Computed values

Calculations on rhombohedral Cl5 K4 Na1 (R-3m, No. 166) (+2.4% (0001) biaxial strain) with DFT (PBE) yield an E_strained − E_unstrained of 2.837 meV/atom and an average in-plane stress (σ_xx + σ_yy)/2 (tensile > 0) of 0.622 GPa.
With DFT (PBEsol), we obtain for orthorhombic Ga1 Sb1 Se1 Te2 (Imm2, No. 44) (under uniaxial strain of +1.5% in the [001] direction, other dimensions fixed) an E_strained − E_unstrained of 1.655 meV/atom and an axial stress under uniaxial loading (tensile positive) of 1.382 GPa.
Calculations on monoclinic Si5 Sn1 (C2/m, No. 12) (+3% (100) biaxial strain) with GFN1-xTB (tight binding) yield an E_strained − E_unstrained of 18.93 meV/atom and an average in-plane stress (σ_xx + σ_yy)/2 (tensile > 0) of 4.174 GPa.
Calculations on monoclinic Al1 Ga4 P5 (Cm, No. 8) (-1% (001) biaxial strain) with SevenNet-0 (machine-learned potential) yield an E_strained − E_unstrained of 1.422 meV/atom and an average in-plane stress (σ_xx + σ_yy)/2 (tensile > 0) of -1.079 GPa.
Calculations on a nanosheet of Hf1 S4 Zr1 (+3.6% uniaxial strain along the shortest lattice vector) with DFT (LDA) yield an E_strained − E_unstrained of 11.77 meV/atom and a 2D uniaxial stress σ (positive in tension) of 2.735 N/m.
Calculations on rutile titania (P42/mnm, No. 136) (-1% strain applied along the [100] axis) with revPBE yield an E_strained − E_unstrained of 0.451 meV/atom and an axial stress under uniaxial loading (tensile positive) of -1.314 GPa.
With PET-OMat-S (machine-learned potential), we obtain for hexagonal O9 Tl1 W3 (P6mm, No. 183) (-1.2% (10-10) biaxial strain) an E_strained − E_unstrained of 5.685 meV/atom and an average in-plane stress (σ_xx + σ_yy)/2 (tensile > 0) of -5.342 GPa.
Calculations on titanium mononitride (TiN) (-0.8% strain applied along the [001] axis) with GFN1-xTB (tight binding) yield an E_strained − E_unstrained of 0.406 meV/atom and an axial stress under uniaxial loading (tensile positive) of -2.189 GPa.
With DFT (PBEsol), we obtain for a nanosheet of molybdenum(IV) sulfide (MoS2) (under an in-plane biaxial strain of -1%) an E_strained − E_unstrained of 3.039 meV/atom and an average in-plane stress (tensile positive) of -1.488 N/m.
With LAK, we obtain for rhombohedral magnesium germanium nitride (MgGeN2) (R3m, No. 160) (-1% (0001) biaxial strain) an E_strained − E_unstrained of 2.919 meV/atom and an average in-plane stress (σ_xx + σ_yy)/2 (tensile > 0) of -3.747 GPa.
With MEAM (force field), we obtain for tetragonal Cu1 Ni3 (I4/mmm, No. 139) (-3% strain applied along the [110] axis) an E_strained − E_unstrained of 8.079 meV/atom and an axial stress under uniaxial loading (tensile positive) of -8.235 GPa.
Calculations on GeSi3 (P-6m2) (-0.75% biaxial strain in the (11-20) plane) with PET-OMAD-S (machine-learned potential) yield an E_strained − E_unstrained of 1.192 meV/atom and an average in-plane stress (σ_xx + σ_yy)/2 (tensile > 0) of -1.259 GPa.